{"formula": "A15 V3Pd", "case": "Ir on the vanadium site, 1 in 24", "xc": "HSE06 hybrid DFT", "ΔE_sub [eV]": -1.04}
{"formula": "FeCoP4", "sg": "P2/m", "case": "B on the P site (next to 2 Co, 1 Fe and 1 P), 1 in 16", "xc": "r2SCAN meta-GGA", "ΔE_sub [eV]": 2.04}
{"formula": "CaRh2GaSi", "sg": "I4mm", "case": "Sn on the Ga site, 1 in 5", "xc": "DFT (PBEsol)", "ΔE_sub [eV]": 0.35}
{"formula": "Ba3Au4Al4", "sg": "I-42m", "case": "Eu on the Ba site, 1 in 9", "xc": "DFT (PBEsol)", "ΔE_sub [eV]": -0.13}
{"formula": "Ba2RuIrGa6", "sg": "Fm-3m", "case": "Ni on the Ru site, 1 in 4", "xc": "r2SCAN meta-GGA", "remark": "doubtful", "ΔE_sub [eV]": 0.81}
{"formula": "platinum pernitride (PtN2)", "sg": "Pa-3", "case": "Mn on the Pt site, 1 in 16", "xc": "PET-OMat-S (machine-learned potential)", "ΔE_sub [eV]": -1.04}
{"formula": "gallium(III) sulfide (Ga2S3)", "sg": "Cm", "case": "Ge on the Ga site (site 4 of 4), 1 in 12", "xc": "MACE-MPA-0 (machine-learned potential)", "ΔE_sub [eV]": 1.66}
{"formula": "Nb2AsP", "sg": "C2", "case": "Ti on the Nb site (site 3 of 5), 1 in 16", "xc": "HSE06 hybrid DFT", "remark": "doubtful: it includes the strain energy of another functional's geometry", "ΔE_sub [eV]": 0.07}